{"formula": "rubidium potassium lanthanum bromide RbK2LaBr6", "sg": "#146", "xc": "MACE-MPA-0+D3(BJ) (machine-learned potential)", "formation enthalpy [eV/atom]": -2.13}
{"formula": "BaSrZnTeO6", "sg": "#216", "xc": "SevenNet-0 (machine-learned potential)", "longitudinal wave speed c_L in a polycrystal [km/s]": 5.369, "polycrystalline shear wave velocity [km/s]": 2.805, "Θ_D (elastic) [K]": 391.6}
{"formula": "calcium vanadium oxide CaV2O6", "sg": "#12", "case": "-1.5% biaxial strain in the (001) plane", "xc": "PET-MAD-S 1.6 (machine-learned potential)", "V/N [Å3/atom]": 14.2}
{"formula": "ordered Ga0.4Al0.6As", "sg": "#5", "xc": "r²SCAN", "B_0 [GPa]": 75}
{"formula": "Mo6AgNi intermetallic", "sg": "#200", "xc": "HSE06", "formation enthalpy [eV/atom]": 0.35}
{"formula": "ScHfZn4", "sg": "P4/mmm", "xc": "PET-MAD-S 1.6 (machine-learned potential)", "V/N [Å3/atom]": 16.6}
{"formula": "Ag5Cu3 intermetallic", "sg": "#123", "xc": "EAM (force field)", "remark": "without LO-TO splitting", "ω_max(Γ) [1/cm]": 233}
{"formula": "ordered CdAs0.75P1.25", "sg": "#3", "xc": "r²SCAN", "B_0 [GPa]": 50}
{"formula": "Cs3RbCu2AsP", "sg": "Pm", "xc": "LDA", "remark": "doubtful: it includes the strain energy of another functional's geometry", "E_mix (ref. Cs3RbCu2As2 and Cs3RbCu2P2, both Pm) [meV per atom]": -3.286}
{"formula": "lithium titanium fluoride Li2TiF6", "sg": "#162", "xc": "PET-MAD-S 1.6+D3(BJ) (machine-learned potential)", "remark": "without LO-TO splitting", "ω_max(Γ) [1/cm]": 596}
{"formula": "tantalum chromium carbide TaCrC", "sg": "#156", "case": "-0.75% biaxial strain in the (11-20) plane", "xc": "PBEsol", "lowest q = 0 optical phonon frequency ν_opt (minus sign if imaginary) [1/cm]": 202.6}
{"formula": "AgCu2VSe4", "sg": "P-42m", "xc": "r²SCAN", "remark": "doubtful", "electron band mass [m0]": 2.03}
{"formula": "ordered AlP0.4As0.6", "sg": "#5", "xc": "SevenNet-0 (machine-learned potential)", "lowest q = 0 optical phonon frequency ν_opt (minus sign if imaginary) [1/cm]": 120.1}
{"formula": "MgHgZn2S4", "sg": "R3m", "xc": "LDA+U", "calculated min. direct gap [eV]": 0.970}
{"formula": "Fr5CuO2Te", "sg": "#123", "xc": "PET-MAD-S 1.6 (machine-learned potential)", "remark": "without LO-TO splitting", "ω_max(Γ) [1/cm]": 638}
{"formula": "YHfZr", "sg": "P3m1", "xc": "HSE06", "formation enthalpy [eV/atom]": 0.20}